Crystal & System & Method & Remark & Result \\
\hline
gaseous TiH2Cl⁺ & triplet, rearranged, cation of: chlorodihydridotitanium & ωB97M-V//ωB97X-D3(BJ) & the singlet is spin-contaminated, so the true gap is probably about twice this & ΔE(triplet → singlet) excluding zero-point energy 0.40 eV \\
hydroxylated monoclinic HfO2(-111) surface (2.3 terminal OH/nm², 2.3 bridging OH/nm²) & intact adsorbed GaEt3, surface concentration Γ = 0.76 nm⁻² & r2SCAN on r2SCAN+rVV10 geometries & - & adsorption-induced vacuum level shift ΔE_vac (relative to the surface without adsorbate) 0.13 eV \\